Compound & Space group & System & Method & Remark & Result \\
\hline
AlTi$_{2}$C & P6$_{3}$/mmc, no. 194 & He at an interstitial site, most stable site, He next to 2 Ti and 3 Al, He taken from He gas & r²SCAN+rVV10 on rescaled r²SCAN geometries & not checked against measurements & solution energy E$_{sol}$ excluding zero-point energy 2.45 eV; energy of dissolution (r2SCAN ZPVE included) 2.52 eV \\
an extra Co atom in amorphous AlN & - & charge +1, Fermi level at mid-gap, mean over cells' lowest sites & r2SCAN & not checked against measurements; a learned potential made the glass & heat of solution relative to bulk Co 1.52 eV; solution energy referenced to the isolated Co atom -3.11 eV \\
PtAl2 & Fm-3m & interstitial I, most stable site, I takes a site of Pt and pushes that atom out, I next to 8 Al and 1 Pt, host Pt displaced off the lattice sites, I taken from HI with release of H2 & RPBE on rescaled r²SCAN geometries & not checked against measurements; the lowest interstitial has a host atom off its site, which may take a high barrier to reach; in the undisturbed crystal it would dissolve less, bind to vacancies much more strongly and perhaps move faster & solution energy E$_{sol}$ excluding zero-point energy 2.52 eV; energy of dissolution (r2SCAN ZPVE included) 2.54 eV \\
Nb$_{4}$N$_{3}$ & I4/mmm, no. 139 & Nb-site Fe, the lowest of the inequivalent sites & RPBE on r²SCAN geometries & not checked against measurements & dissolution energy of Fe with elemental bulk Fe and Nb as reference states 1.95 eV \\
trinickel silicide & Pm$\bar{3}$m, no. 221 & Si-site Hf, rich limits set by the pure elements or spontaneous vacancies, ignoring other compounds & PBEsol on r²SCAN geometries & not checked against measurements & dissolution energy of Hf from bulk Hf (Ni-rich) -1.44 eV; dissolution energy of Hf from bulk Hf (Si-rich) 0.67 eV \\
an extra In atom in amorphous Zr2Al2O7 & - & charge +2, Fermi level at mid-gap, mean over cells' lowest sites & r2SCAN & not checked against measurements; a learned potential made the glass & heat of solution relative to bulk In 1.30 eV; solution energy referenced to the isolated In atom -1.10 eV \\
dimolybdenum carbide & Pbcn, no. 60 & Mo-site Si & PBEsol on r²SCAN geometries & not checked against measurements & dissolution energy of Si with elemental bulk Si and Mo as reference states 1.76 eV \\
Ta2AlC & P63/mmc & F trapped at a vacancy of Ta, F next to 3 Al and 1 Ta, including the vacancy's formation, F taken from F2 gas, removed Ta referred to the pure element & r2SCAN & not checked against measurements & solution energy E$_{sol}$ excluding zero-point energy 0.01 eV; zero-point-corrected energy of solution ΔE$_{sol}$ 0.03 eV \\
AlSc & Pm$\bar{3}$m, no. 221 & Al-site Sn, rich limits set by the pure elements or spontaneous vacancies, ignoring other compounds & PBEsol on r²SCAN geometries & not checked against measurements & dissolution energy of Sn from bulk Sn (Sc-rich) -0.92 eV; dissolution energy of Sn from bulk Sn (Al-rich) 0.01 eV \\
amorphous HfSiO$_{4}$ with one added Na atom & - & charge +1, Fermi level at mid-gap, mean over cells' lowest sites & DD-PBE0 on r²SCAN geometries & not checked against measurements; a learned potential made the glass; the glass settled further in some cells & solution energy referenced to the isolated Na atom -3.94 eV \\
an extra Ag atom in amorphous Zr2Al2O7 & - & charge +2, Fermi level at mid-gap, mean over cells' lowest sites & DD-PBE0 on r²SCAN geometries & not checked against measurements; a learned potential made the glass & solution energy referenced to the isolated Ag atom 0.79 eV \\
hafnium nitride & Fm$\bar{3}$m, no. 225 & Hf-site Bi, rich limits set by the pure elements or spontaneous vacancies, ignoring other compounds & PBEsol on r²SCAN geometries & not checked against measurements & dissolution energy of Bi from bulk Bi (Hf-rich) 7.36 eV; dissolution energy of Bi from bulk Bi (N-rich) 5.46 eV \\
amorphous GeS$_{2}$ with one added Li atom & - & charge +1, Fermi level at mid-gap, mean over cells' lowest sites & r2SCAN & not checked against measurements; a learned potential made the glass; the guest binds to a flaw of the glass in some cells; the glass settled further in some cells & heat of solution relative to bulk Li -1.76 eV; solution energy referenced to the isolated Li atom -3.33 eV \\
an extra La atom in borosilicate glass with four B to 15 Si & - & charge +1, Fermi level at mid-gap, mean over cells' lowest sites & r²SCAN+rVV10 on r²SCAN geometries & not checked against measurements; the glass is a bond-switching model & heat of solution relative to bulk La -1.58 eV; solution energy referenced to the isolated La atom -5.79 eV \\
tungsten carbide & P$\bar{6}$m2, no. 187 & Cl at an interstitial site, most stable site, Cl taken from Cl2 gas & PBEsol on rescaled r²SCAN geometries & not checked against measurements; the small cell strains the interstitial, raising its energy & solution energy E$_{sol}$ excluding zero-point energy 8.18 eV; energy of dissolution (r2SCAN ZPVE included) 8.24 eV \\
tungsten mononitride & Pm$\bar{3}$m, no. 221 & S at an interstitial site, most stable site, S takes a site of N and pushes that atom out, S next to 4 W and 8 N, host N displaced off the lattice sites, S taken from S2 gas & RPBE on rescaled r²SCAN geometries & not checked against measurements; the lowest interstitial has a host atom off its site, which may take a high barrier to reach; in the undisturbed crystal it would dissolve less, bind to vacancies more strongly and perhaps move faster & solution energy E$_{sol}$ excluding zero-point energy 2.66 eV; energy of dissolution (r2SCAN ZPVE included) 2.71 eV \\
ditantalum nitride & P$\bar{3}$1m, no. 162 & Ta-site Sc, rich limits set by the pure elements or spontaneous vacancies, ignoring other compounds & PBEsol on r²SCAN geometries & not checked against measurements & dissolution energy of Sc from bulk Sc (Ta-rich) -0.81 eV; dissolution energy of Sc from bulk Sc (N-rich) -2.40 eV \\
hafnium diboride & P6/mmm, no. 191 & B-site Al & optB86b-vdW on r²SCAN geometries & not checked against measurements; may not be converged with the cell's size & dissolution energy of Al with elemental bulk Al and B as reference states 3.80 eV \\
Ni2Si & Pnma & Sc on Ni's site, the lowest of the inequivalent sites & r2SCAN & not checked against measurements & dissolution energy of Sc with elemental bulk Sc and Ni as reference states 0.50 eV \\
dititanium nitride & P4$_{2}$/mnm, no. 136 & one P atom captured by the Ti monovacancy, P next to 5 Ti and 1 N, host N displaced off the lattice sites, including the vacancy's formation, P taken from PH3 with release of H2, removed Ti referred to the pure element & r²SCAN+rVV10 on rescaled r²SCAN geometries & not checked against measurements & solution energy E$_{sol}$ excluding zero-point energy 3.01 eV; energy of dissolution (r2SCAN ZPVE included) 2.83 eV \\
AlOs & Pm$\bar{3}$m, no. 221 & Al-site Li, rich limits set by the pure elements or spontaneous vacancies, ignoring other compounds & PBEsol on r²SCAN geometries & not checked against measurements & dissolution energy of Li from bulk Li (Os-rich) 1.56 eV; dissolution energy of Li from bulk Li (Al-rich) 2.27 eV \\
nickel disilicide & Fm$\bar{3}$m, no. 225 & one N atom captured by the Si monovacancy, N next to 3 Si and 1 Ni, including the vacancy's formation, N taken from NH3 with release of H2, removed Si referred to the pure element & RPBE on rescaled r²SCAN geometries & not checked against measurements & solution energy E$_{sol}$ excluding zero-point energy 3.07 eV; energy of dissolution (r2SCAN ZPVE included) 2.68 eV \\
amorphous-phase Y$_{2}$Si$_{2}$O$_{7}$ & - & one H2 molecule, at one cell's lowest site, centred 2.44 Å from the nearest atom of the undisturbed glass, closest contact H to O 2.24 Å & r²SCAN+rVV10 & not checked against measurements; a learned potential made the glass & solution energy E$_{sol}$ (gas-phase reference, negative = bound) -0.12 eV; zero-point energy correction to the solution energy 0.14 eV \\
amorphous HfAl$_{2}$O$_{5}$ with one added Ir atom & - & charge +3, Fermi level at mid-gap, mean over cells' lowest sites & HSE06 on r²SCAN geometries & not checked against measurements; a learned potential made the glass; the glass settled further in some cells & solution energy referenced to the isolated Ir atom -2.44 eV \\
purple plague & Fm$\bar{3}$m, no. 225 & Au-site Cr, rich limits set by the pure elements or spontaneous vacancies, ignoring other compounds & PBEsol on r²SCAN geometries & not checked against measurements & dissolution energy of Cr from bulk Cr (Au-rich) 3.29 eV; dissolution energy of Cr from bulk Cr (Al-rich) 1.94 eV \\
an extra Ru atom in amorphous ZrSiO4 & - & charge +3, Fermi level at mid-gap, mean over cells' lowest sites & DD-PBE0 on r²SCAN geometries & not checked against measurements; a learned potential made the glass & solution energy referenced to the isolated Ru atom -3.09 eV \\
ruthenium monosilicide & Pm$\bar{3}$m, no. 221 & Sb at an interstitial site & r2SCAN & not checked against measurements; it pushes an atom of Si off its site & heat of solution of Sb from bulk antimony 9.36 eV \\
zirconium carbide & Fm$\bar{3}$m, no. 225 & Zr-site Co & optB86b-vdW on r²SCAN geometries & not checked against measurements & dissolution energy of Co with elemental bulk Co and Zr as reference states 5.61 eV \\
vanadium & Im$\bar{3}$m, no. 229 & B at an interstitial site, most stable site, B next to 6 V, B taken from B2H6 with release of H2 & r²SCAN+rVV10 on rescaled r²SCAN geometries & the same calculation in r2SCAN missed its lab check on heats of solution; run without spin, though r2SCAN would give the crystal moments & solution energy E$_{sol}$ excluding zero-point energy 0.09 eV; energy of dissolution (r2SCAN ZPVE included) -0.24 eV \\
interstitial Zn in amorphous SiOCN containing 11% H & - & charge +2, Fermi level at mid-gap, mean over cells' lowest sites & PBEsol on r²SCAN geometries & not checked against measurements; the glass is a bond-switching model & heat of solution relative to bulk Zn 3.08 eV; solution energy referenced to the isolated Zn atom 1.50 eV \\
niobium carbide & Fm$\bar{3}$m, no. 225 & Na at an interstitial site & r2SCAN & not checked against measurements; it pushes an atom of C off its site & heat of solution of Na from bulk sodium 9.35 eV \\
amorphous GeO$_{2}$ with one added Ru atom & - & charge 0, mean over cells' lowest sites & r²SCAN+rVV10 on r²SCAN geometries & not checked against measurements; a learned potential made the glass & heat of solution relative to bulk Ru 2.58 eV; solution energy referenced to the isolated Ru atom -4.09 eV \\